Computed values

r2SCAN+rVV10 predicts that Al(111) with adsorbed SiHCl3 and no other surface species or termination layer (adsorbed as the whole molecule, 0.91 per square nanometre) (remark: partly dissociated, with a bond stretched by over 18%; at best metastable, as a reacted form is lower in r2SCAN+rVV10) has an adsorption-induced work function change of 0.62 eV.
HSE06 gives a C-site vacancy close to the SiO2/4H-SiC interface, model 3 with SiO2 on both polar faces (5.8 Å into 4H-SiC from interface 2 (C face, (000-1), 4H-SiC/SiO2), site bonded to 4 Si) (remark: one site in one model; this method missed its lab check) a thermodynamic transition level ε(+2/+1) relative to the 4H-SiC valence band maximum of 1.47 eV, an EC − E(+2/+1) for 4H-SiC of 1.66 eV, a +2/+1 trap level above the valence band edge of amorphous SiO2 of 4.19 eV, an E_CBM(a-SiO2) − ε(+2/+1) of 3.28 eV, a thermodynamic transition level ε(+1/0) relative to the 4H-SiC valence band maximum of 1.57 eV and an EC − E(+1/0) for 4H-SiC of 1.56 eV.
r2SCAN gives an O vacancy (charge +2) in a-In-Zn-O (cation ratio In:Zn = 2:1) (remark: not checked against measurements; a learned potential made the glass; with the core hole its sign may differ; some sites aren't minima in HSE06; some sites include a lasting rearrangement of the glass) a site-to-site 1σ variation in the initial-state O 1s CLS for 35 sites, each an average over O within 4 Å of the defect, relative to the same atoms without the defect of 0.14 eV.
r2SCAN gives interstitial H in amorphous In-Sn-Zn-O with an In:Sn:Zn atomic ratio of 4:1:1 (mean over samples, EF = Ec, versus ½H2) (remark: a learned potential made the glass; not checked against measurements) a minimum formation energy among the sites for charge +1 of -1.67 eV and a formation energy at the most stable site in charge state -1 (hydride only at charge -1) of 1.27 eV.